Computed values

compound  space group  system  method  result
(100) intermetallic IrCo2 surface  No. 12  8.9 Å film  GGA-PBEsol  calculated band gap 0.00 eV
intermetallic Ba3Ag4Sn2  No. 12  -  MS-PBEl  density of states within about 0.2 eV of the Fermi energy 0.603 states/eV per atom